Simulation summary

Within LAK ΔSCF on r²SCAN geometries, an O atom (neighbours Ga at 1.97 Å (which has 4 O), Ga at 1.99 Å (4 O), Ga at 2.02 Å (4 O), Zn at 2.20 Å (5 O); 2.43 Å from the defect) at an O vacancy (charge +2; the missing O was bonded to 1 Ga and 2 Zn; nearest metals Zn at 1.9 Å, Ga at 2.1 Å, Zn at 2.6 Å, Zn at 2.8 Å and Zn at 3.3 Å) in InGaZnO4 (amorphous) (remark: not checked against measurements; a learned potential made the glass; without the cell's charged background, about 0.2 eV higher per unit of positive charge) is found to have an O 1s XPS binding energy shift vs. the mean over O atoms in the defect-free film of 0.89 eV.